DFT results

SnGeN2 in Ima2
functional: DFT-r2SCAN
lattice constant a: 5.660 Å
b-axis length: 7.730 Å
c: 5.088 Å
ρ_calc: 6.545 g/cm^3
mean nearest-neighbour (NN) spacing: 1.952 Å
mean bond length at the Ge site for 4-fold coordination: 1.877 Å

IrPd3Al4 in R3, In_Al center (next to 6 Al, 2 Ir and 5 Pd), 1 of 16 replaced
functional: DFT-r2SCAN
lattice constant a: 6.962 Å
c: 8.323 Å
average distance from the impurity site to the 13 nearest atoms: 2.859 Å
volumetric strain based on volume per atom: 1.595 %